Calculated properties

- Mg_3 supported on non-terminated Ge(100) with a p(2×2) buckled-dimer structure, lowest heaped or upright form: r²SCAN+rVV10 (remark: the heaped form may be barely stable, or a saddle) d_min(Mg-Mg) in the cluster 3.13 Å, d_min(Ge_surf) 2.61 Å, total Hirshfeld spin moment of the cluster 0.7 Bohr magnetons, metal–support adhesion energy of the whole cluster, with the free cluster held in its adsorbed shape (positive if bound) 3.70 eV